the reaction HCHO* → HCO* + H* on Mo(110) precovered with 2.7 CH2CHCH2 per nm², 1.12 nm² cell by rev-vdW-DF2 -> C-H bond length in the transition state (breaking bond) 1.48 Å, rigid-slab imaginary frequency at the first-order saddle point, given as a positive number 935 cm^-1, net adsorbate charge at the transition state from Bader analysis -1.09 e, ZPE correction to Ea,fwd -0.12 eV
Si_C defect near the SiO2/4H-SiC(11-20) interface after nitridation of the SiO2, at a depth of 5.3 Å in the 4H-SiC from interface 2, site bound to 4 Si by r2SCAN (remark: one site in one model; one charge is only metastable; the same calculation in HSE06 missed its lab check) -> thermodynamic charge-state transition energy (+2/+1) measured from the valence band top of 4H-SiC -0.39 eV
glassy MgAl2O4, one N2 molecule, bottleneck of one cell, d(center–nearest atom) = 1.59 Å in the unperturbed host, guest–host d_min = 2.17 Å for N···Mg by rev-vdW-DF2 on r²SCAN+rVV10 geometries (remark: not checked against measurements; a learned potential made the glass; bonds of the glass change; what the saddle joins is unconfirmed; a lower path may be missing; the top is approximate, as no saddle converged) -> activation energy for permeation, from the gas phase to the top of the easiest path through the glass 3.94 eV, diffusion activation energy ED (maximum along the most favourable pathway through the glass, measured from the most stable site) 3.36 eV
the reaction SiH3Cl* → SiH3* + Cl* on Ni/Si-terminated NiSi(111) precovered with 0.6 iPr-dad per nm², 1.54 nm² cell, iPr-dad: 1,4-diisopropyl-1,4-diazabutadiene by harmonic transition-state theory on r²SCAN+rVV10//rev-vdW-DF2 (remark: the same calculation in rev-vdW-DF2 missed its lab check on clean surfaces' barriers; an adsorbed state may be short-lived; the saddle is mainly another motion than the bond's breaking; further bonds break past the saddle) -> log10 kf(200 °C) in s⁻¹ 10.4, log10 kf(300 °C) in s⁻¹ 10.6, log10 kf(400 °C) in s⁻¹ 10.7
reaction Al(CH3CH(CH2)CH3)2(Cp)* → Al(CH3CH(CH2)CH3)(Cp)* + CH3CH(CH2)CH3* on Al/Cu-terminated η2-CuAl(001) (axes b < c < a) by harmonic transition-state theory on optB88-vdW//rev-vdW-DF2 (remark: the same calculation in rev-vdW-DF2 missed its lab check on barriers; an adsorbate's ring lies on the surface, and has nearly left its metal) -> log10 kf(200 °C) in s⁻¹ 11.0, log10 kf(300 °C) in s⁻¹ 11.5, log10 kf(400 °C) in s⁻¹ 11.9
single Ti adatom on the Pd(111) surface by r²SCAN+rVV10 (remark: this method missed its lab check on barriers; the slab's magnetism may be an artefact) -> adatom migration barrier for hopping in the most favorable direction 0.160 eV
gallium at the coincidence-lattice interface between the (001) faces of Mo and TiN, one solute atom per 0.79 nm², with TiN strained -0.7% and -0.7% to fit a 8:9 surface-cell match at 45° rotation by PBEsol (remark: the same calculation in r2SCAN missed its lab check; an idealized interface, with no sites tried inside the TiN) -> Rice-Wang embrittlement energy per solute atom, signed negative for embrittlers and positive for cohesion enhancers, solute ending up on the Mo fracture surface -0.28 eV
ScAl (Pm-3m, no. 221), point defect Cr_Sc, element-rich limits at μi = μi(pure element) or where a vacancy formation energy reaches zero, other compounds neglected by optB86b-vdW on r²SCAN geometries (remark: not checked against measurements) -> Cr impurity formation energy in the Sc-rich limit, referenced to bulk Cr 1.56 eV, Cr impurity formation energy in the Al-rich limit, referenced to bulk Cr 0.61 eV
second transition state for Ge–O bond breaking in GeO2 wet etching by aqueous HF with H3O⁺ (cluster model Ge(OGeH3)2(OH)-OGeH3), 3 further explicit waters, etchant at 1 mol/L, its parts already together, associative path; at this point: Ge-O breaks by B3LYP-D4/C-PCM -> d(Ge–O) for the bond to the leaving group 2.556 Å, imaginary frequency magnitude 49 cm^-1
bixbyite In2O3 (Ia-3, no. 206), (Mg_In + Ge_In) complex, charge +1, spin 1/2, on the In site with 6 O at a mean 2.18 Å and the In site with 6 O at a mean 2.19 Å, about C1 symmetry, nucleus: In with 6 O at 2.16 to 2.32 Å, 2.32 Å from the atom with the most spin by PBEsol on HSE06 geometries (remark: a lower, rearranged state exists; the isotropic part lacks core polarization) -> indium-115 isotropic HFC constant -61.6 MHz, anisotropic ¹¹⁵In hyperfine interaction constant b (A∥ = a + 2b) -1.74 MHz
cubic BN (F-43m) with C on 3.12% of the N sites (2.7×10²¹ cm⁻³), periodic array of neutral dopants, at the undoped r2SCAN lattice, site symmetry -43m, no spin-orbit coupling by r2SCAN (remark: not checked against measurements) -> calculated EC − EV of the undoped host 4.990 eV
amorphous In-Ga-Zn-O (In:Ga:Zn = 4:1:1), Ga atom (bonded to 5 O at 1.91 to 2.09 Å), pristine structure from quench run 5 by r²SCAN with semicore states (remark: such values missed their lab check; a learned potential made the glass) -> quadrupole interaction constant C_Q of the ⁷¹Ga nucleus -14.4 MHz
short-circuited RuO2(100)/Hf0.5Zr0.5O2(001)/RuO2(100) capacitor with a polar Pca2_1 film and O-terminated electrodes, 8 cation planes thick, ordered alloy, rutile RuO2 strained to fit the film, abrupt single-domain model, polarization counted from cubic fluorite, with 1/2 O removed and 1/2 N added for each outermost cation at its top interface, polarized toward the top interface by r²SCAN+rVV10 (remark: not checked against measurements; an electrode reconstructed; the film became distorted at an interface) -> mid-film out-of-plane polarization as a fraction of the bulk value 56 %
diamond cubic Si, (Cr_i + Al_Si) complex, net spin moment: 4 μB for charge +1, 5 μB for charge 0 by HISS -> generalized coordinate change ΔQ, charge states +1/0 1.07 amu^½ Å, largest atom displacement on changing charge state, +1/0 0.07 Å
amorphous In-Ga-Zn-O (In:Ga:Zn = 1:3:6), Zn atom (neighbours O at 1.95, 1.97, 2.00 and 2.12 Å; nearest metal Zn at 2.82 Å; 4.72 Å from the defect) at an O vacancy holding one H (charge 0; as H on metal; the missing O was bonded to 1 In, 2 Ga and 1 Zn; nearest metals Zn at 1.7 Å, Ga at 1.9 Å, Ga at 2.3 Å, In at 2.7 Å and Ga at 3.2 Å) by HSE06 on r²SCAN geometries (remark: not checked against measurements; a learned potential made the glass; it may ionize in a larger cell; the isotropic part lacks core polarization; this form is never the stable one in HSE06) -> A_iso(⁶⁷Zn) 41.6 MHz, ⁶⁷Zn hyperfine principal value (smallest in magnitude) 36.0 MHz, intermediate-magnitude principal value of the ⁶⁷Zn hyperfine tensor 38.1 MHz, principal value of A(⁶⁷Zn) with the largest magnitude 50.6 MHz
gas-phase protolysis W((CH3)3CN)2(N(CH3)2)2 + N2H4 → W((CH3)3CN)2(N(CH3)2)(NH2NH) + HN(CH3)2 by ωB97X-D3(BJ) -> W–N interatomic distance for the bond that reacts in the first reactant 1.97 Å, BO_Mayer(W–N) of the reacting bond in reactant 1 1.06, q(W) (Hirshfeld, reactant 1) 0.65 e, H–N interatomic distance for the bond undergoing reaction in the second reactant 1.02 Å, Mayer bond order of the reacting H-N bond in the second reactant 0.99
amorphous indium-gallium oxide (2:1 In:Ga), 108 O atoms, pristine structure from quench run 8 by LAK on r²SCAN geometries (remark: such values missed their lab check; a learned potential made the glass) -> mean abs(C_Q) of O-17 over all sites 3.21 MHz, mean oxygen-17 quadrupolar coupling magnitude C_Q for the 43 atoms with 3 metal nearest neighbours 4.37 MHz, mean oxygen-17 quadrupolar coupling magnitude C_Q for the 64 atoms with 4 metal nearest neighbours 2.45 MHz
SiH3N(CH3)2 adsorbed on Si-terminated Mo3Si(110) precovered with 14.8 F per nm², surface cell area 1.35 nm² by rev-vdW-DF2 (remark: the surface itself rearranges; the layer rearranges into a lower form than its reference; an adsorbed state may be short-lived; it may split as it lands; may include a further rebuilding of the surface) -> adsorbate net charge from Bader charge analysis 0.33 e, adsorption-induced work function change -1.00 eV, highest harmonic wavenumber of the adsorbate 3050 cm^-1
amorphous gallium-zinc oxide (2:1 Ga:Zn), Zn atom (bonded to 4 O at 1.90 to 2.00 Å), pristine structure from quench run 4 by r²SCAN with semicore states (remark: such values missed their lab check; a learned potential made the glass) -> ⁶⁷Zn quadrupolar coupling constant C_Q 17.9 MHz
amorphous In-Ga-Zn-O (In:Ga:Zn = 2:3:1), Ga atom (neighbours O at 1.86, 1.86, 1.91 and 2.11 Å; H at 1.63 Å; nearest metal Zn at 2.97 Å; 1.63 Å from the defect) at an O vacancy holding one H (charge -1; as H on metal; the missing O was bonded to 1 In, 2 Ga and 1 Zn; nearest metals Ga at 1.6 Å, Ga at 1.8 Å, Zn at 2.5 Å, In at 2.8 Å and Ga at 3.3 Å) by HSE06 on r²SCAN geometries (remark: such values missed their lab check; a learned potential made the glass; metals trap two of the electrons, and in HSE06 such forms are almost never as stable as charge +1) -> quadrupole interaction constant C_Q of the ⁷¹Ga nucleus -12.1 MHz, asymmetry ηQ of the quadrupole coupling tensor 0.51
bare InP(110), recoil ejection of P from the surface, kick along the outward normal to the P atom, which has 3 P-In bonds to the surface and lies 0.01 Å below the highest atom, 1.47 nm² cell at 0 K, one trajectory after a recoil of 6.791 eV by r²SCAN molecular dynamics -> restoring force on P at 8.34 fs 2.43 eV/Å, restoring force on P at 17.64 fs 3.43 eV/Å, restoring force on P at 26.81 fs 2.88 eV/Å, restoring force on P at 40.29 fs 1.52 eV/Å, restoring force on P at 56.26 fs 0.99 eV/Å, restoring force on P at 77.59 fs 0.47 eV/Å
3C-GaP, point defect Rh_Ga, net spin moment: 1 μB for charge +1, 0 μB for charge 0 by r2SCAN (remark: the spin is unsure; a lower electronic state was found; the carrier changes its orbital on the way; such barriers missed their lab check, and real ones can be far lower) -> Eb (Marcus), hole capture, q = 0 0.03 eV
MoN (Pnma, no. 62), F_i diffusion, ∥ [010] (fastest axis), P_HF = P_H2 = 1 bar, dilute behavior assumed, formation of compound phases excluded by RPBE + harmonic transition-state theory on rescaled r²SCAN geometries and vibrations (remark: not checked against measurements; the defect's cell may have distorted, which slightly raises its energy; the small cell strains the saddle, raising its energy) -> common logarithm of the permeability coefficient in atoms per metre per second at 100 °C -69.1, common logarithm of the permeability coefficient in atoms per metre per second at 400 °C -30.7, common logarithm of the permeability coefficient in atoms per metre per second at 800 °C -12.8
vacant N site near the boundary between Si3N4 and GaN(1-100), GaN side of interface 2, depth 1.6 Å, 4 Ga first neighbours by HSE06 (remark: one site in one model; one charge is only metastable; a charge may be bound only by the small cell; this method missed its lab check) -> defect transition level (-2/-3) above EV of GaN 4.14 eV, EC − Et (-2/-3, GaN) -0.93 eV, (-2/-3) charge transition level above the VBM of amorphous Si3N4 3.14 eV, trap depth below the conduction band of amorphous Si3N4, -2/-3 transition 1.31 eV
amorphous indium-zinc oxide (1:2 In:Zn), O atom (bonded to 1 In and 2 Zn; 3.72 Å from the defect) at an O vacancy holding one H (charge +1; as H on metal; the missing O was bonded to 2 In and 2 Zn; nearest metals Zn at 1.9 Å, In at 2.1 Å, In at 2.2 Å, Zn at 2.7 Å and Zn at 3.4 Å) by LAK on r²SCAN geometries (remark: such values missed their lab check; a learned potential made the glass; includes a lasting rearrangement of the glass) -> oxygen-17 quadrupolar coupling C_Q 4.16 MHz
reaction Ru(C6H6)(chd)* → Ru(cyclo[CCHCHCHCHCH])(chd)* + H* on Ru(10-15) precovered with 1.2 chd per nm², 1.69 nm² cell, chd: 1,3-cyclohexadiene by harmonic transition-state theory on rev-vdW-DF2 (remark: this method missed its lab check on clean surfaces' barriers; an adsorbate's ring lies on the surface, and has nearly left its metal; may be too fast, as any rise to the separated fragments isn't counted) -> log10 kf(200 °C) in s⁻¹ 7.5, log10 kf(300 °C) in s⁻¹ 8.5, log10 kf(400 °C) in s⁻¹ 9.2
elementary step CHCCHCC* → CCCHCC* + H* on CoAl(110) (Al/Co termination, O precoverage 4.4 nm⁻²), surface cell area 0.91 nm² by r²SCAN+rVV10//rev-vdW-DF2 (remark: not checked against measurements; the energy of spin polarization is rev-vdW-DF2's; the layer rearranges into a lower form than its reference; the slab's lower magnetic state isn't used) -> energy of reaction with all species adsorbed separately -0.50 eV
NbAs (I41md, no. 109), suspended (001)-oriented film, 2.95 nm in thickness,, 20 atomic layers thick, inequivalent surfaces, Nb-terminated top covered by an ordered fluorine overlayer at 8.3 atoms nm⁻², T = 300 K, current ∥ the more conductive in-plane ⟨100⟩ axis by PBEsol on rescaled r²SCAN geometries (remark: not checked against measurements) -> width-normalized ballistic conductance 9.32 G₀/nm, ballistic conductance per unit cross-sectional area 0.247 ×10¹⁵ S/m², ratio of ballistic conductance per cross-sectional area to that of the bulk 4.55, ratio of electrical conductivity to that of the bulk for a common constant relaxation time 3.50, G_bal/G_bal,clean along the same crystal direction 1.03
4H-SiC (P63mc, no. 186), (S_C + Be_Si) complex, global-minimum configuration found for each charge state by HSEsol (remark: not checked against measurements) -> defect relaxation volume in charge state +1 at EF = E_VBM 6.8 Å^3, Ω_rel for q = +1 with EF at the conduction-band minimum 7.2 Å^3, formation energy shift per percent of tensile biaxial (001) strain, q = +1, at EF = EV -191 meV/%, rate of change of the formation energy with uniaxial-stress tensile strain along [100], q = +1, Fermi energy at the valence band edge, lowest value over orientations -108 meV/%, maximum strain derivative of the defect formation energy over orientations, uniaxial tension along [100], charge state +1, Fermi level at the VBM -59 meV/%
amorphous In-Ga-Zn-O (In:Ga:Zn = 2:1:2), Zn atom (bonded to 4 O at 1.92 to 2.07 Å), pristine structure from quench run 6 by LAK on r²SCAN geometries (remark: such values missed their lab check; a learned potential made the glass) -> ⁶⁷Zn quadrupolar coupling constant C_Q -16.8 MHz
amorphous indium-gallium oxide (1:5 In:Ga), O atom (neighbours Ga at 1.80 Å (which has 4 O), Ga at 1.80 Å (4 O); 2.68 Å from the defect) at an O vacancy with one H 3.2 Å away (charge -1; as H on metal; the missing O was bonded to 3 Ga; the metals nearest to the vacant site are Ga at 1.6 Å, In at 1.8 Å, Ga at 2.1 Å, Ga at 3.1 Å and Ga at 3.4 Å) by r2SCAN (remark: such values missed their lab check; a learned potential made the glass; metals trap two of the electrons, and in HSE06 such forms are almost never as stable as charge +1) -> oxygen-17 quadrupolar coupling C_Q 5.31 MHz, asymmetry ηQ of the quadrupole coupling tensor 0.86
Co monomer at an A step (square microfacet) on Rh(111) by RPBE (remark: the same calculation in r2SCAN+rVV10 missed its lab check on metal adatoms) -> ΔE_ads at the bottom of the step, from the free atom (negative for exothermic adsorption) -4.070 eV